Calculated properties

According to r2SCAN shifted to the HSE06 gap, orthorhombic Sr₂VO₄Cl (Pbcm, no. 57) has a refractive index at 589 nm (along a) of 1.88, a refractive index at 589 nm (along b) of 1.84 and a refractive index at 589 nm (along c) of 1.86.